Simulation summary

With PET-MAD-S 1.6 (machine-learned potential), we obtain for a Sb_i⁰ center in Ca8Sb5P (#82) (28-atom host supercell, chemical potentials taken from the elemental phases) a formation energy E_f of 0.57 eV.

Calculations on intermetallic Ti8Cd3Cu (#12) with PET-MAD-S 1.6 (machine-learned potential) yield a Debye temperature ΘD from the average sound velocity of 339.4 K.

With GGA-PBEsol, we obtain for Pb substituting for Tl (6-fold site) in Nb2Tl5S4Br9 (C2/m) (1 in 10) a substitution energy of 1.02 eV.

Calculations on K3ZnF6 (I4/m) with LDA yield a DOS near EF (about ±0.4 eV) of 0.788 states/eV per atom.

Calculations on a Si_Ga center in In3GaN2As2 (#38) (sublattice concentration 1/4) with GGA-PBEsol yield a DOS near EF (about ±0.4 eV) of 0.105 states/eV per atom.

Calculations on the (10-10) surface of CaCu2Ge (calcium copper germanide) (#194) (10.7 Å thick) with HSEsol yield a vacuum work function of 3.31 eV.

Calculations on the (110) surface of RuCo4Ni3 (Pmm2) (6.1 Å film) with GGA-PBEsol yield a total magnetic moment per atom of 1.02 μ_B/atom.

With PET-OMat-S (machine-learned potential), we obtain for a Mn_Ti center in intermetallic TiZn (#123) (sublattice concentration 1/16) a substitution energy of 0.48 eV.

Calculations on a Vac_Hf⁰ center (site 4 of 4) in Hf4NbCN4 (#160) (supercell of 30 atoms) with HISS yield a DOS near EF (about ±0.4 eV) of 0.217 states/eV per atom.

With GGA-PBEsol, we obtain for a Cr_Pt⁰ center in intermetallic CrPt2Al (#123) (supercell of 32 atoms) (remark: doubtful) a DOS near EF (about ±0.4 eV) of 0.565 states/eV per atom, a spin polarization ratio near the Fermi energy of 35.38 %, a total magnetic moment per cell of 25.09 Bohr magnetons and a largest local spin magnetic moment μ_spin of 3.095 Bohr magnetons.

With HSE06, we obtain for an Ag_Pd center in Pd2B (palladium boride) (#58) (sublattice concentration 1/16) a DOS near EF (about ±0.4 eV) of 0.212 states/eV per atom.

With GAM, we obtain for intermetallic MgYPd (#189) (remark: doubtful: it includes the strain energy of another functional's geometry) an E_f of -0.48 eV per atom.

Calculations on a Vac_Pt⁰ center (next to 6 Ag and 6 Pt) in intermetallic Pt3Ag2 (#166) (supercell of 35 atoms) with r2SCAN+D3(BJ)+SOC yield a DOS near EF (about ±0.4 eV) of 0.745 states/eV per atom.

Calculations on a Ga_Al⁰ center in intermetallic CoGa4Al (#140) (24-atom host supercell, chemical potentials taken from the elemental phases) with LDA (remark: doubtful: it includes the strain energy of another functional's geometry) yield a formation energy E_f of 0.19 eV.

With HSE06, we obtain for a Ni_Ga⁰ center in intermetallic La2Ni2Ga (#65) (30-atom host supercell, chemical potentials taken from the elemental phases) (remark: doubtful: it includes the strain energy of another functional's geometry) a formation energy E_f of 1.24 eV.

Calculations on a 2D form of SiAsS (#2) (thickness 1 layer) with revTPSS yield a VBM depth below vacuum of 5.61 eV.